First-principles data

According to DFT-r2SCAN, the neptunium osmium silicide NpOs$_2$Si$_2$ in I4/mmm, no. 139 has a perceptual lightness L* of 72, a CIELAB a* of 0.00, a b* of 1 and a CIELAB chroma C* of 2.

According to DFT-r2SCAN, Nb12Ga3Si in Pmmm has a perceptual lightness L* of 80, a CIELAB a* of 0.00, a b* of 4 and a CIELAB chroma C* of 4.

According to DFT-r2SCAN, SrPt$_2$Al$_9$ intermetallic in I4$_1$/amd, no. 141 has a perceptual lightness L* of 84, a CIELAB a* of 2, a b* of 0.00 and a CIELAB chroma C* of 2.

According to DFT-r2SCAN, La$_3$NiZn$_3$ intermetallic in Imm2, no. 44 has a perceptual lightness L* of 81, a CIELAB a* of 1, a b* of 1 and a CIELAB chroma C* of 2.

According to DFT-r2SCAN, Sr2Pd3Sn4Ge in P-4m2 has a perceptual lightness L* of 79, a CIELAB a* of 3, a b* of 11 and a CIELAB chroma C* of 12.

According to r²SCAN+rVV10, In$_4$I$_4$Br in C2/m, no. 12 has a perceptual lightness L* of 60, a CIELAB a* of -6, a b* of 0.00 and a CIELAB chroma C* of 6.

At the DFT-r2SCAN level, TaNi$_4$Ga intermetallic in C2/m, no. 12 shows a perceptual lightness L* of 75, a CIELAB a* of -1, a b* of -2 and a CIELAB chroma C* of 2.

At the DFT-r2SCAN level, the cerium nickel ruthenium boride CeNiRu$_2$B$_2$ in Cmmm, no. 65 shows a perceptual lightness L* of 79, a CIELAB a* of 1, a b* of 0.00 and a CIELAB chroma C* of 1.

At the DFT-r2SCAN level, La$_2$NiPd intermetallic in P2$_1$/m, no. 11 shows a perceptual lightness L* of 79, a CIELAB a* of 1, a b* of 3 and a CIELAB chroma C* of 3.

According to DFT-r2SCAN, TaSi in Immm has a perceptual lightness L* of 76, a CIELAB a* of 2, a b* of 2 and a CIELAB chroma C* of 3.

At the DFT-r2SCAN level, TaNb$_2$Mo$_2$ intermetallic in Cmcm, no. 63 shows a perceptual lightness L* of 80, a CIELAB a* of 2, a b* of 1 and a CIELAB chroma C* of 2.

According to DFT-r2SCAN, YScPt2 in P4/mmm has a perceptual lightness L* of 76, a CIELAB a* of -1, a b* of 22 and a CIELAB chroma C* of 22.

According to DFT-r2SCAN, Y5Mg2Ni2 in Cmce has a perceptual lightness L* of 80, a CIELAB a* of -1, a b* of 4 and a CIELAB chroma C* of 5.

According to DFT-r2SCAN, Pd4AuSe in C2/c has a perceptual lightness L* of 81, a CIELAB a* of 0.00, a b* of 3 and a CIELAB chroma C* of 3.

At the DFT-r2SCAN level, TiRhPdZn intermetallic in I$\bar{4}$m2, no. 119 shows a perceptual lightness L* of 77, a CIELAB a* of 1, a b* of 0.00 and a CIELAB chroma C* of 1.

According to DFT-r2SCAN, YZn2Ge in P4/mmm has a perceptual lightness L* of 86, a CIELAB a* of 0.00, a b* of 1 and a CIELAB chroma C* of 1.

According to DFT-r2SCAN, Y$_5$IrPd$_4$ intermetallic in P4/mmm, no. 123 has a perceptual lightness L* of 75, a CIELAB a* of 3, a b* of 16 and a CIELAB chroma C* of 16.

At the DFT-r2SCAN level, NiRhZn intermetallic in P$\bar{3}$m1, no. 164 shows a perceptual lightness L* of 84, a CIELAB a* of -2, a b* of 5 and a CIELAB chroma C* of 6.

According to DFT-r2SCAN, Ca$_3$Ir$_4$Ga$_7$ intermetallic in C2/m, no. 12 has a perceptual lightness L* of 80, a CIELAB a* of 3, a b* of 1 and a CIELAB chroma C* of 3.

According to DFT-r2SCAN, Sc$_2$MgAl intermetallic in P4/mmm, no. 123 has a perceptual lightness L* of 81, a CIELAB a* of -2, a b* of 5 and a CIELAB chroma C* of 5.

According to DFT-r2SCAN, Hf$_3$Zr$_2$Mn intermetallic in Cmmm, no. 65 has a perceptual lightness L* of 79, a CIELAB a* of 1, a b* of -1 and a CIELAB chroma C* of 1.

At the DFT-r2SCAN level, Pt$_3$Ag$_7$ intermetallic in Amm2, no. 38 shows a perceptual lightness L* of 82, a CIELAB a* of 0.00, a b* of 4 and a CIELAB chroma C* of 4.

At the DFT-r2SCAN level, Y3Sc3ReTe2 in P-62m shows a perceptual lightness L* of 76, a CIELAB a* of 0.00, a b* of 7 and a CIELAB chroma C* of 7.

At the DFT-r2SCAN level, Sr$_2$ZnAl intermetallic in Amm2, no. 38 shows a perceptual lightness L* of 72, a CIELAB a* of 10, a b* of -7 and a CIELAB chroma C* of 12.